crystal; space group; case; theory; remark; vacancy trapping energy of interstitial helium neglecting zero-point energy (positive when trapping is favorable) [eV]; vacancy trapping energy of interstitial helium with zero-point correction (positive when trapping is favorable) [eV]
TiSi; Pnma; He trapped at a vacancy of Ti, He next to 7 Si and 6 Ti; DFT (r2SCAN); not checked against measurements; 2.84; 2.84
cubic NiAl; Pm-3m; He bound to the Al vacancy, He next to 7 Al and 7 Ni, one Ni atom moved from its own site to a site of Al; DFT (r2SCAN); "not checked against measurements; the lone vacancy reconstructs, with one Ni atom moved from its own site to a site of Al"; 3.04; 3.05